{"compound": "SmPu2O6", "space_group": "P-3m1", "method": "r2SCAN meta-GGA", "ΔHf [eV/atom]": -3.5}
{"compound": "Ca₃Pt₂Au", "space_group": "P4/mmm", "method": "r2SCAN meta-GGA", "ΔHf [eV/atom]": -0.9}
{"compound": "BaIn2Ga4", "space_group": "Immm", "method": "r2SCAN meta-GGA", "ΔHf [eV/atom]": -0.3}
{"compound": "Mg₃Ni₂Rh", "space_group": "P3̄m1", "method": "r2SCAN meta-GGA", "ΔHf [eV/atom]": -0.2}
{"compound": "TiV₂W", "space_group": "P4/mmm", "method": "r2SCAN meta-GGA", "ΔHf [eV/atom]": 0.0}
{"compound": "YSc2Ag", "space_group": "P4mm", "method": "r2SCAN meta-GGA", "ΔHf [eV/atom]": -0.1}
{"compound": "Sc₂FeGeSi", "space_group": "C2/m", "method": "r2SCAN meta-GGA", "ΔHf [eV/atom]": -0.7}
{"compound": "Ca2ZnSi3", "space_group": "Imm2", "method": "r2SCAN meta-GGA", "ΔHf [eV/atom]": -0.5}
{"compound": "Mn4FeGe", "space_group": "Cmmm", "method": "r2SCAN meta-GGA", "ΔHf [eV/atom]": -0.1}
{"compound": "Cs₂MnRhS₄", "space_group": "C2/c", "method": "r2SCAN+rVV10", "ΔHf [eV/atom]": -1.0}
{"compound": "Y₂Ti₄Ga₃N₃", "space_group": "C2/c", "method": "r2SCAN meta-GGA", "ΔHf [eV/atom]": -1.3}
{"compound": "LaBiS₃", "space_group": "P2₁/m", "method": "r2SCAN+rVV10", "ΔHf [eV/atom]": -1.5}
{"compound": "TbPtSb", "space_group": "F-43m", "method": "r2SCAN meta-GGA", "ΔHf [eV/atom]": -1.4}
{"compound": "Sn₂ICl₃", "space_group": "C2/m", "method": "r2SCAN+rVV10", "ΔHf [eV/atom]": -1.0}
{"compound": "CsAs₄O₆Br", "space_group": "P6/mmm", "method": "r2SCAN+rVV10", "ΔHf [eV/atom]": -1.5}
{"compound": "Na₂RuH₆", "space_group": "Cmcm", "method": "r2SCAN meta-GGA", "ΔHf [eV/atom]": -0.2}
{"compound": "PdPt2F9", "space_group": "C2", "method": "r2SCAN meta-GGA", "ΔHf [eV/atom]": -1.4}
{"compound": "Au₂InSn₃", "space_group": "Ibam", "method": "r2SCAN meta-GGA", "ΔHf [eV/atom]": 0.0}
{"compound": "RaLaCuTe₃", "space_group": "Cmcm", "method": "r2SCAN+rVV10", "ΔHf [eV/atom]": -1.5}
{"compound": "PbCePuO₂", "space_group": "I4mm", "method": "r2SCAN meta-GGA", "ΔHf [eV/atom]": -2.6}
{"compound": "YIn₂Bi", "space_group": "P4/mmm", "method": "r2SCAN+rVV10", "ΔHf [eV/atom]": -0.5}
{"compound": "Ru₉Zn₇Sb₈", "space_group": "Fm3̄m", "method": "r2SCAN meta-GGA", "ΔHf [eV/atom]": -0.2}
{"compound": "CrSnSeF₂", "space_group": "P4/mmm", "method": "r2SCAN meta-GGA", "ΔHf [eV/atom]": -1.6}
{"compound": "Sr₅CaO₆", "space_group": "C2/m", "method": "r2SCAN meta-GGA", "ΔHf [eV/atom]": -3.0}